An O atom (bonded to 2 In, 1 Ga and 1 Zn; 2.96 Å from the defect) at an O vacancy holding one H (charge -1; as H on metal; the missing O was bonded to 1 In, 1 Ga and 1 Zn; nearest metals Ga at 1.8 Å, Zn at 2.1 Å, In at 2.6 Å, Zn at 2.7 Å and Zn at 3.3 Å) in amorphous InGaZnO4 (a-InGaZnO4) was studied in LAK on r²SCAN geometries (remark: such values missed their lab check; a learned potential made the glass; it may ionize in a larger cell; metals trap two of the electrons, and in HSE06 such forms are almost never as stable as charge +1; includes a lasting rearrangement of the glass), where its quadrupole coupling C_Q of ¹⁷O equals 3.05 MHz.